transition-state theory on RPBE//r²SCAN+rVV10 gives the reaction NH3(g) → NH2* + H* (dissociative adsorption) at facing atoms of two dimer rows (bare Si and bare Si) on clean Si(001)-2×1 (2.36 nm² cell) (remark: r2SCAN+rVV10 missed its lab check on barriers; the path was followed in a higher electronic state) a log10 of the rate of crossing the barrier in s⁻¹ (from the gas at 1 Torr, per free site, 600 °C) of 1.7, a log10 of the rate of crossing the barrier in s⁻¹ (from the gas at 1 Torr, per free site, 800 °C) of 1.9, a log10 of the rate of crossing the barrier in s⁻¹ (from the gas at 1 Torr, per free site, 1000 °C) of 2.0, a log10 of the rate constant of crossing the barrier in s⁻¹ (from the adsorbed state, 400 °C) of 4.8, a log10 of the rate constant of crossing the barrier in s⁻¹ (from the adsorbed state, 600 °C) of 6.6 and a log10 of the rate constant of crossing the barrier in s⁻¹ (from the adsorbed state, 800 °C) of 7.7. transition-state theory on ωB97M-V//r²SCAN+rVV10 with a CCSD(T) cluster correction gives the etch step (*O)3SiF + HF(g) → (*O)2SiF2 + *OH (HF breaking the Si-O back bond, with a neighbouring group of the surface as the proton's relay) on OH-covered amorphous SiO2 (4.1 nm⁻²) (1.45 nm² cell, Si site starting with one 1.59 Å bond to F and 1.60, 1.63 and 1.63 Å bonds to O) (remark: r2SCAN+rVV10 missed its lab check on barriers; one patch of a glass that a learned potential made; one site of one small amorphous model; the reference surface relaxed to a lower form; the surface is metastable, as it has a lower form) a log10 of the rate of crossing the barrier in s⁻¹ (from the gas at 1 Torr, per free site, 25 °C) of -19.3, a log10 of the rate of crossing the barrier in s⁻¹ (from the gas at 1 Torr, per free site, 250 °C) of -10.3, a log10 of the rate of crossing the barrier in s⁻¹ (from the gas at 1 Torr, per free site, 600 °C) of -5.5, a log10 of the rate constant of crossing the barrier in s⁻¹ (from the adsorbed state, 25 °C) of -18.3, a log10 of the rate constant of crossing the barrier in s⁻¹ (from the adsorbed state, 250 °C) of -5.2 and a log10 of the rate constant of crossing the barrier in s⁻¹ (from the adsorbed state, 600 °C) of 1.7.